[Stillinger-Weber (force field)] ordered CdS0.5Se0.5 in R3m, -3% biaxial strain in the (0001) plane, other dimensions held: lowest optical phonon at the zone centre (negative if imaginary) = 86.45 cm⁻¹
[r2SCAN meta-GGA] ThNi2Ge2 in I4/mmm, +1.5% biaxial strain in the (001) plane, other dimensions held: lowest optical phonon at the zone centre (negative if imaginary) = 17.43 cm⁻¹
[DFT (PBEsol)] zinc-blende germanium carbide in F-43m, -2.25% biaxial strain in the (110) plane: lowest optical phonon at the zone centre (negative if imaginary) = 673.6 cm⁻¹, mean electronic relative permittivity = 7.747, long-wavelength refractive index (mean over directions) = 2.783
[DFT (PBEsol)] YScInN3 in I4mm, -1% biaxial strain in the (100) plane: lowest optical phonon at the zone centre (negative if imaginary) = 95.69 cm⁻¹
[PET-OMAD-S+D3(BJ) (machine-learned potential)] ordered Sb2S1.5Se1.5 in Pm: lowest optical phonon at the zone centre (negative if imaginary) = 32.28 cm⁻¹
[r2SCAN+D3(BJ)] B1 potassium fluoride, +2.4% biaxial strain in the (001) plane: lowest optical phonon at the zone centre (negative if imaginary) = 168.2 cm⁻¹
[SevenNet-l3i5 (machine-learned potential)] Al2TaNbO8 in Cm: lowest optical phonon at the zone centre (negative if imaginary) = 99.75 cm⁻¹
[PET-OMAD-S (machine-learned potential)] NaGaBiI in P63mc: lowest optical phonon at the zone centre (negative if imaginary) = -52.04 cm⁻¹
[SevenNet-0 (machine-learned potential)] Sr2TiPbO6 in Fm-3m: lowest optical phonon at the zone centre (negative if imaginary) = -159.1 cm⁻¹
[DFT (PBEsol)] CuAu-ordered Al0.5In0.5As: lowest optical phonon at the zone centre (negative if imaginary) = 67.51 cm⁻¹
[PET-MAD-S 1.6+D3(BJ) (machine-learned potential)] SrZnH2F2 in Cmmm: lowest optical phonon at the zone centre (negative if imaginary) = -910.4 cm⁻¹
[DFT-LDA] Cs2HF in R-3m, +2.4% uniaxial strain along [0001] (remark: doubtful): lowest optical phonon at the zone centre (negative if imaginary) = 45.68 cm⁻¹
[DFT (PBEsol)] wurtzite AlSb in P63mc, -1.5% biaxial strain in the (10-10) plane: lowest optical phonon at the zone centre (negative if imaginary) = 39.32 cm⁻¹
[DFT (PBE)] TiZr2O6 in Immm, at 1.5 GPa: lowest optical phonon at the zone centre (negative if imaginary) = -206.1 cm⁻¹
[r2SCAN meta-GGA] ordered In0.5Al0.5P in P-4m2, +0.8% biaxial strain in the (001) plane: lowest optical phonon at the zone centre (negative if imaginary) = 108.8 cm⁻¹
[DFT-LDA] ordered Si0.75Sn0.25 in P-4m2, +1.6% biaxial strain in the (001) plane: lowest optical phonon at the zone centre (negative if imaginary) = 93.29 cm⁻¹
[DFT-LDA] Zn2STe in P3m1, -0.75% biaxial strain in the (11-20) plane: lowest optical phonon at the zone centre (negative if imaginary) = 45.46 cm⁻¹
[DFT (PBEsol)] 2H-silicon carbide, +2.4% biaxial strain in the (10-10) plane, other dimensions held: lowest optical phonon at the zone centre (negative if imaginary) = 252.8 cm⁻¹
[MACE-MPA-0 (machine-learned potential)] Au3Ag3Sn2 in Pmm2: lowest optical phonon at the zone centre (negative if imaginary) = 34.36 cm⁻¹
[PET-OMat-S (machine-learned potential)] CoNi3AgCd3 in P4mm: lowest optical phonon at the zone centre (negative if imaginary) = 62.13 cm⁻¹
[DFT (PBE)] ordered Sc0.75In0.25N in C2/m: lowest optical phonon at the zone centre (negative if imaginary) = 128.8 cm⁻¹, mean electronic relative permittivity = 9.675, long-wavelength refractive index (mean over directions) = 3.111
[GFN1-xTB (tight binding)] Al2AsP in P-4m2, on the lattice of Ga2AsP: lowest optical phonon at the zone centre (negative if imaginary) = 100.7 cm⁻¹
[MACE-MPA-0 (machine-learned potential)] Zn3SiO5 in P4/nmm: lowest optical phonon at the zone centre (negative if imaginary) = -145.1 cm⁻¹
[DFT (PBE)] cubic lithium antimonide, -2.4% biaxial strain in the (111) plane: lowest optical phonon at the zone centre (negative if imaginary) = 172.2 cm⁻¹, mean electronic relative permittivity = 10.10, long-wavelength refractive index (mean over directions) = 3.177
[PBE+D3(BJ)] 2H-tungsten diselenide, -2.4% uniaxial strain along [0001]: lowest optical phonon at the zone centre (negative if imaginary) = 31.19 cm⁻¹, mean electronic relative permittivity = 13.68
[GFN1-xTB (tight binding)] Ge3Si in C2/m: lowest optical phonon at the zone centre (negative if imaginary) = 54.13 cm⁻¹
[CHGNet 0.3.0 (machine-learned potential)] L12 AuCu3 in Pm-3m, +3% uniaxial strain along [001]: lowest optical phonon at the zone centre (negative if imaginary) = 80.40 cm⁻¹
[PET-OMat-S+D3(BJ) (machine-learned potential)] ordered InSe0.5S0.5 in R3m, -1.5% uniaxial strain along [0001]: lowest optical phonon at the zone centre (negative if imaginary) = 53.50 cm⁻¹
[PET-OMat-S (machine-learned potential)] 4H-copper in P63/mmc: lowest optical phonon at the zone centre (negative if imaginary) = 75.87 cm⁻¹
[PET-OMat-S (machine-learned potential)] CaMgCo2Al8 in Cmmm: lowest optical phonon at the zone centre (negative if imaginary) = 73.70 cm⁻¹
[CHGNet 0.3.0 (machine-learned potential)] Na2CoNiO4 in P-3m1: lowest optical phonon at the zone centre (negative if imaginary) = -127.2 cm⁻¹
[SevenNet-l3i5 (machine-learned potential)] ScGa2AlN4 in P-42m: lowest optical phonon at the zone centre (negative if imaginary) = 171.6 cm⁻¹